- Tl4BiSb3 in I4/mmm, fixed In4BiSb3 cell: HSE06+D3(BJ) (remark: without LO-TO splitting) maximum zone-center phonon frequency (no LO-TO splitting) 110 cm⁻¹